Simulation summary

[HSE06+BSE] orthorhombic H2 Na1 O4 P1 (Fdd2): lowest direct exciton binding energy = 1.425 eV, lowest bright exciton energy = 6.066 eV, n(589 nm) with excitonic effects = 1.592 [expt.: H2 Na1 O4 P1 (P21/c): refractive index 1.517 (at 589 nm, greatest principal value)]
[SevenNet-l3i5 (machine-learned potential)] hexagonal Cu6 Ge1 Pt1 (P-6m2): lowest zone-center optical phonon frequency (negative if imaginary) = 73.68 cm-1
[DFT-LDA] Sb2STe2 (Cm): effective mass of electrons = 0.15 mₑ
[PET-OMat-S (machine-learned potential)] ZrIr2Si (Cmcm), -1.5% biaxial strain in the (010) plane: average volume per atom = 15.5 Å³/atom
[GGA-PBEsol] Ag5FCl4 (I4/mmm), -1.2% biaxial strain in the (001) plane: elastic strain energy = 1.325 meV/atom, avg. in-plane stress (+ = tension) = -0.774 GPa
[MACE-MPA-0 (machine-learned potential)] tetragonal Mg2 N4 Si1 Sn1 (I-4): elastic tensor component C44 = 113.9 GPa, isotropic Poisson ratio (VRH) = 0.276, longitudinal wave velocity of the polycrystalline aggregate = 7.585 km/s, v_t (polycrystal) = 4.219 km/s, Debye temperature from elastic constants = 601.0 K
[GGA-PBEsol] monoclinic F3 Ga2 (C2/m) (remark: doubtful): m_h* (harmonic average over directions) = 2.135 mₑ
[HSE] hexagonal Al1 Hf1 Zr1 (P63/mmc): elastic tensor component C33 = 202.7 GPa, elastic tensor component C44 = 72.26 GPa, isotropic Poisson ratio (VRH) = 0.264, longitudinal wave velocity of the polycrystalline aggregate = 4.929 km/s, v_t (polycrystal) = 2.793 km/s, Debye temperature from elastic constants = 339.4 K
[GGA-PBEsol] orthorhombic Au1 Sb1 Zr1 (Pnma): density of states within about 0.4 eV of the Fermi energy = 0.442 states/eV per atom
[DFT-LDA] TiCo2NiSi5 (P3m1): average volume per atom = 12.8 Å³/atom
[HSE] tetragonal Mg1 O5 Sr4 (I4/mmm): ΔH_f = -2.66 eV/atom
[SevenNet-0 (machine-learned potential)] monoclinic Hf5 O2 Zr1 (C2): ΔH_f = -1.29 eV/atom
[r²SCAN] RuCuAl3 (I4mm): density of states within about 0.2 eV of the Fermi energy = 0.228 states/eV per atom
[mBJ] monoclinic O5 Ta2 (C2/m), +2.4% uniaxial strain along [001]: effective mass of electrons = 0.90 mₑ
[HSE06+D3] monoclinic Br1 I2 Nb1 O1 (C2/m), at 4 GPa: longest Nb bond length in the first coordination shell = 1.902 Å, relative volume change = -16.10 %
[MACE-MPA-0 (machine-learned potential)] tetragonal Ba1 Cu2 Se4 (I41/a): bulk modulus K = 39 GPa